Computed values

Compound  Symmetry  System  Theory  Result
Ti2Ag  I4/mmm  Al at the Ti position, site fraction 1/18  r2SCAN meta-GGA  electronic DOS in a window of about ±0.4 eV centered on the Fermi energy 0.672 states/eV per atom
Ta4C2SbAs  P-6m2  -  DFT (PBEsol)  electronic DOS in a window of about ±0.2 eV centered on the Fermi energy 0.398 states/eV per atom; shear modulus (VRH average) 110.9 GPa; Young's modulus (Voigt–Reuss–Hill average) 284.1 GPa; elastic stiffness c11 338.3 GPa; elastic stiffness c12 113.6 GPa; elastic stiffness c13 174.4 GPa